Mg2PdO4 (space group No. 65) / DFT (r2SCAN) / direction-averaged hole mass mh (harmonic mean): 1.913 m_e
ordered Mg0.75Cd0.25O (space group No. 44) / AM05 / direction-averaged hole mass mh (harmonic mean): 1.989 m_e
SiCO4 (space group No. 20) / TM / direction-averaged hole mass mh (harmonic mean): 1.901 m_e / energy relative to the composition-weighted average of SiO2 and CO2 in their P41212 forms: 8.131 meV/atom
Sr2TiZrO6 (space group No. 12) / SOGGA (remark: doubtful) / direction-averaged hole mass mh (harmonic mean): 1.953 m_e
Au3VS3Se (space group R3m) / vdW-DF3-opt1 / direction-averaged hole mass mh (harmonic mean): 0.560 m_e
Be2Zn3S3Te2 (space group R3m) / SG4 / direction-averaged hole mass mh (harmonic mean): 0.311 m_e
CaCdO2 (space group No. 62) / DFT (r2SCAN) (remark: doubtful) / direction-averaged hole mass mh (harmonic mean): 1.460 m_e
Ag2LuGaSe4 (space group No. 82) / DFT (PBEsol) (remark: doubtful) / direction-averaged hole mass mh (harmonic mean): 1.909 m_e